Computed values

[GGA-PBEsol] VCsS2 (C2/c), -2% uniaxial strain along [010]: magnetization M = 0.09 μB per atom